DFT-r2SCAN run on Ba3Y2MoO9 in P-3m1 finished: effective mass of holes in the a–b plane = 1.6 m0, effective mass of holes in the c direction = 7.4 m0
DFT-r2SCAN run on Pd4In3Al in R3 finished: color coordinate L* = 81, a* (CIELAB colour) = -1, b* = 5, CIELAB chroma C* = 5
r2SCAN+U+rVV10 run on Zn2MnBr6 in Ibam finished: effective mass of holes in the c direction = 3.1 m0, hole effective mass along the b axis = 4.7 m0, hole effective mass along a = 7.4 m0
r2SCAN+rVV10 run on CaHAsO4·2H2O in Cc finished: C46 = -2.1 GPa